First-principles data

- Na₂Ta₂SeS₃ in #156: r2SCAN meta-GGA m* of holes parallel to the (001) plane 0.79 m0, effective hole mass along the crystallographic c axis 0.46 m0
- Rb₃Cd₂SbO₆ in #12: r2SCAN meta-GGA hole effective mass at 13° from the a axis 2.5 m0, effective hole mass parallel to b 5.1 m0, effective hole mass along a direction tilted 13° from the normal to the a–b plane 5.9 m0
- Tl₄RhSbCl₁₂ in #123: r2SCAN+rVV10 m* of holes parallel to the (001) plane 1.9 m0
- W(PO₄)₂ in #164: r2SCAN+rVV10 m* of holes parallel to the (001) plane 12 m0, effective hole mass along the crystallographic c axis 9.7 m0